DFT results

According to r²SCAN+SOC, tetragonal B2 Pt1 Rh1 (I4̄m2, tetragonal) (at a pressure of 4.5 GPa) has a density of states within about 0.2 eV of the Fermi level of 0.459 states/eV per atom and a mean Fermi velocity of 4.844 10⁵ m/s.
At the optB88-vdW level, cubic Ca1 In1 Li1 Sc1 (F4̄3m, cubic) (lattice fixed to that of CaMgScIn) shows a density of states within about 0.2 eV of the Fermi level of 0.720 states/eV per atom and a mean Fermi velocity of 3.019 10⁵ m/s.
According to DFT (PBEsol), hexagonal Mg1 N1 Sc2 (P6₃/mmc, hexagonal) has a density of states within about 0.2 eV of the Fermi level of 0.970 states/eV per atom, an elastic constant C11 of 166.9 GPa, an elastic constant C12 of 64.55 GPa, an elastic constant C13 of 25.07 GPa, an elastic constant C33 of 150.7 GPa and an elastic constant C44 of -2.76 GPa.
At the optPBE-vdW level, Zr3Nb3C4 (C2) shows a density of states within about 0.2 eV of the Fermi level of 0.651 states/eV per atom.